Formula; Symmetry; Functional; Remark; Electron effective mass [m_e]
CuAlI4; I-4, No. 82; N12; doubtful: it relaxed to a cell whose proportions differ from the given one's by over 8%; 0.44
MgZn4S5; R-3m, No. 166; DFT-r2SCAN; -; 0.24